DFT results

Calculations on orthorhombic LiGa₆Si (lithium gallium silicide) in Imm2 with AMSET without the carriers' screening of phonons (r²SCAN's bands fitted to HSE06's, with spin-orbit coupling) yield a mobility of holes at 900 K by AMSET of 68 cm²/(V s), a peak power factor with holes at 900 K by AMSET of 54.5 μW/(cm K²), a Seebeck coefficient with 10¹⁹ holes per cm³ at 900 K by AMSET of 438 μV/K, a peak figure of merit with holes at 900 K for an assumed lattice of 2.05, a mobility of holes at 900 K by AMSET along the second-best axis of 63 cm²/(V s) and a rate at which polar phonons scatter holes in the pure crystal at 900 K of 45.4 per ps.